Computed values

Compound & System & Theory & Remark & Result \\
\hline
4L-MoS$_{2}$ in the AbA/CaC/BcB/CbC configuration & sites labeled bottom to top, uppercase for anions and lowercase for cations & LDA & not checked against measurements & interlayer spacing between layers 1 and 2 from the bottom (nearest atomic planes) 2.892 Å; interlayer spacing between layers 2 and 3 from the bottom (nearest atomic planes) 2.896 Å; interlayer spacing between layers 3 and 4 from the bottom (nearest atomic planes) 2.927 Å \\
stack of MoSe2, WSe2 and WSe2 (bottom to top) in AbA BcB AbA stacking & stacking notation starts at the bottom, capitals mark anions, common in-plane lattice imposed on the layers & r²SCAN+rVV10 & not checked against measurements & interlayer spacing between layers 1 and 2 from the bottom (nearest atomic planes) 3.270 Å; interlayer spacing between layers 2 and 3 from the bottom (nearest atomic planes) 3.282 Å \\